Simulation summary

VFeAlC (space group P-3m1) by DFT-r2SCAN -> ρλ figure of merit along the worst transport axis 375 ×10⁻¹⁶ Ω m²
MgNi2-type ThMg$_2$ by DFT-r2SCAN -> ρλ figure of merit along the worst transport axis 28.3 ×10⁻¹⁶ Ω m²